First-principles data

DFT-r2SCAN predicts that orthorhombic vanadium beryllium hydride (VBeH) (Cmcm) has a Re(ε) at 633 nm of -3.0 and an imaginary permittivity ε″ at 633 nm of 23.

r2SCAN+rVV10 predicts that C6H6LaNO8S (P-1) has a shortest La–O distance of 2.43 Å.